DFT results

DFT (PBEsol) gives intermetallic Mg6Pt2Ag (10-10) (P-3m1, trigonal) (4.0 Å thick film) a work function of 3.16 eV.

HISS predicts that gamma′-Co3Ta has a density of states within about 0.4 eV of the Fermi level of 0.364 states/eV per atom.

MACE-MPA-0 (machine-learned potential) predicts that the yttrium palladium germanide Y2Pd5Ge2 (P4/mmm, tetragonal) has a formation energy of -0.85 eV/atom.

hybrid DFT (HSE06) predicts that an As substitutional on O (AsO) in columbite-type tin(IV) oxide (1 out of 16) (remark: doubtful: it includes the strain energy of another functional's geometry) has a substitution energy of 7.09 eV.

PET-OMat-S (machine-learned potential) gives a neutral Ga-on-P antisite (site 2 of 5) in Ga5AlP5Sb (Pmm2) (24-atom cell, from the pure elements) a formation energy of 2.23 eV.

MS0 gives a neutral Ti vacancy (VTi) in TiSi4TaC6 (P3m1, trigonal) (48-site supercell) a density of states within about 0.4 eV of the Fermi level of 0.213 states/eV per atom.

r2SCAN+SOC predicts that a two-dimensional crystal of Pt4S3Se3Te2 (Cm, monoclinic) (1-layer) (remark: doubtful) has an electron affinity of 5.14 eV.

DFT (PBEsol) gives intermetallic SmTl (110) (Pm-3m, cubic) (11.0 Å thick film) (remark: doubtful: the cells may differ in a second way, such as a distortion that only some of them made, so their differences needn't come from the stated change) a surface energy of 0.70 J/m2.